Compound & Symmetry & Functional & Result \\
\hline
Nb4AuC2As & P-6m2 & r²SCAN & resistivity–mean free path product along the worst axis 31.5 ×10⁻¹⁶ Ω m² \\
BaAuBi & I4_1md & r2SCAN+rVV10 & resistivity–mean free path product along the worst axis 169 ×10⁻¹⁶ Ω m² \\
ScPt2Ge & P63/mmc & r²SCAN & resistivity–mean free path product along the worst axis 49.7 ×10⁻¹⁶ Ω m² \\
Fe3Ni6Ir & P2_1/m & r²SCAN & resistivity–mean free path product along the worst axis 19.2 ×10⁻¹⁶ Ω m²; transport spin polarisation 83 % \\
BaPdSnGe2 & I4mm & r²SCAN & resistivity–mean free path product along the worst axis 22.5 ×10⁻¹⁶ Ω m² \\
Ti5VGa2 & P-4m2 & r²SCAN & resistivity–mean free path product along the worst axis 23.7 ×10⁻¹⁶ Ω m² \\
ScHf2Ru3 & P-3m1 & r²SCAN & resistivity–mean free path product along the worst axis 15.3 ×10⁻¹⁶ Ω m² \\
CuAu3 & I4/mmm & r²SCAN & resistivity–mean free path product along the worst axis 11.0 ×10⁻¹⁶ Ω m² \\
CaRh2 & P6_3/mmc & r²SCAN & resistivity–mean free path product along the worst axis 17.0 ×10⁻¹⁶ Ω m² \\
Mg2TiRh4Ga & P4/mmm & r²SCAN & resistivity–mean free path product along the worst axis 21.1 ×10⁻¹⁶ Ω m² \\
Mn2Te3 & P6_3/mcm & r²SCAN & resistivity–mean free path product along the worst axis 43.1 ×10⁻¹⁶ Ω m²; transport spin polarisation 93 % \\
Mg3Ag4Ga2 & C2/m & r²SCAN & resistivity–mean free path product along the worst axis 14.6 ×10⁻¹⁶ Ω m² \\
Hf6PdCu & I4/mmm & r²SCAN & resistivity–mean free path product along the worst axis 22.4 ×10⁻¹⁶ Ω m² \\
Ca2RuPdN & P4/mmm & r²SCAN & resistivity–mean free path product along the worst axis 15.4 ×10⁻¹⁶ Ω m² \\
La5Sn2Bi2 & Cmce & r2SCAN+rVV10 & resistivity–mean free path product along the worst axis 71.7 ×10⁻¹⁶ Ω m²; transport spin polarisation 43 % \\
Sc4CSe2S & P2/m & r²SCAN & resistivity–mean free path product along the worst axis 34.2 ×10⁻¹⁶ Ω m² \\
Pd8Sn2B & Immm & r²SCAN & resistivity–mean free path product along the worst axis 18.7 ×10⁻¹⁶ Ω m² \\
Mn3TiS6 & R3 & r²SCAN & resistivity–mean free path product along the worst axis 108 ×10⁻¹⁶ Ω m²; transport spin polarisation 100 % \\
ZrCu8In3 & P3m1 & r²SCAN & resistivity–mean free path product along the worst axis 23.4 ×10⁻¹⁶ Ω m² \\
FeB (iron monoboride) & Cmcm & r²SCAN & resistivity–mean free path product along the worst axis 10.5 ×10⁻¹⁶ Ω m²; transport spin polarisation 11 % \\
Pd15AuBi4 & P4/mmm & r²SCAN & resistivity–mean free path product along the worst axis 55.8 ×10⁻¹⁶ Ω m² \\
Mg2ZnIn & P4/mmm & r²SCAN & resistivity–mean free path product along the worst axis 8.78 ×10⁻¹⁶ Ω m² \\
Ti3Au2Al & P4/mmm & r²SCAN & resistivity–mean free path product along the worst axis 27.6 ×10⁻¹⁶ Ω m²; transport spin polarisation -4 % \\
Mn3VS8 & P6_3mc & r²SCAN & resistivity–mean free path product along the worst axis 107 ×10⁻¹⁶ Ω m²; transport spin polarisation 100 % \\
YMgPd4In2 & R-3m & r²SCAN & resistivity–mean free path product along the worst axis 20.4 ×10⁻¹⁶ Ω m² \\
Sc4Pt2Cu3 & P-3m1 & r²SCAN & resistivity–mean free path product along the worst axis 20.9 ×10⁻¹⁶ Ω m² \\
CaAu4Zn2Ga & R-3m & r²SCAN & resistivity–mean free path product along the worst axis 16.5 ×10⁻¹⁶ Ω m² \\
La8IrZn2 & C2/m & r²SCAN & resistivity–mean free path product along the worst axis 38.5 ×10⁻¹⁶ Ω m² \\
NiZnGa & Pmmm & r²SCAN & resistivity–mean free path product along the worst axis 12.5 ×10⁻¹⁶ Ω m² \\
Ba3Au2Al4 & C2/m & r²SCAN & resistivity–mean free path product along the worst axis 50.5 ×10⁻¹⁶ Ω m² \\
La2Ir4InGa3 & P-4m2 & r²SCAN & resistivity–mean free path product along the worst axis 26.9 ×10⁻¹⁶ Ω m² \\
MgPd4PtSb & P4/mmm & r²SCAN & resistivity–mean free path product along the worst axis 20.7 ×10⁻¹⁶ Ω m² \\